Calculated properties

Formula & System & Theory & Remark & net per-cycle Nb growth at 400 °C [atoms/nm²] & net per-cycle Si growth at 400 °C [atoms/nm²] \\
\hline
thermal atomic layer deposition of NbSi$_{2}$ from NbCl$_{5}$ followed by SiH$_{3}$CH$_{3}$ on the Si-terminated NbSi$_{2}$(10$\bar{1}$2) surface & doses: 10 Pa for 2 s then 100 Pa for 10 s, with 5 s purges & a mean-field microkinetic model on rev-vdW-DF2 (worse than guessing on published processes) & this model missed its lab check; some by-products' volatility is assumed; saturation is unsure, as dense layers rebuild the surface; no growth of NbSi2, with solid C favoured; that may be false, as this functional puts deposition too far uphill; the amount may depend on the film's assumed reach & 0.044 & 0.088 \\